First-principles data

formula & space group & system & method & result \\
\hline
Mg₃NiO₄ & Pm3̄m & under uniaxial strain of +1.5% in the [110] direction & PBEsol & net spin moment 0.00 μB per atom \\
ZrCu2Zn & Fm-3m & - & HSE12 & computed band gap 0.00 eV \\
Ba4PbTeSe4 & I4/m & - & PET-OMAD-S (machine-learned potential) & ΔH_f -1.67 eV/atom \\
CsRbLi₂Se₂ & P4mm & - & PET-MAD-S 1.6 (machine-learned potential) & atomic volume 27.9 Å³/atom \\